First-principles data

r2SCAN gives cubic aluminum nitride [F-43m] (+3% biaxial strain parallel to (001)) a lowest zone-centre optic mode frequency (negative when imaginary) of 623.1 cm⁻¹, a directionally averaged lattice thermal conductivity κ_L at 300 K of 264.7 W m-1 K-1, a lattice contribution to the thermal conductivity normal to the c axis at 300 K of 270.1 W m-1 K-1, a lattice thermal conductivity κ_L along c at 300 K of 253.8 W m-1 K-1 and a lattice thermal conductivity (κ_xx + κ_yy + κ_zz)/3 at 300 K with one isotope per element of 265.1 W m-1 K-1. In the lab, unstrained AlN (2H, P63mc) shows a thermal conductivity of 2.85 W/(cm K). In the lab, unstrained AlN (P63mc) shows a thermal conductivity of 170 W/(m K) (manufacturer's data). In the lab, unstrained AlN (wurtzite, P63mc) shows a thermal conductivity of 2.85 W/(cm K) (300 K, highest measured value).
PBEsol gives ordered BaZn2AlSi0.5Ge0.5 [Amm2] (uniaxially strained by -1.5% along [001]) (remark: without LO-TO splitting) a top zone-centre optical mode of 347 cm⁻¹.
PBEsol predicts that cadmium sulfide [P4_2/mnm] (uniaxially strained by -1.2% along [110]) (remark: doubtful) has an ε_s of 9.1. As measured, unstrained CdS (hexagonal, P63mc) has a static permittivity of 8.9 (single crystal).
r2SCAN gives CsNa2Bi intermetallic [Pmmn] a heat of formation of -0.51 eV/atom.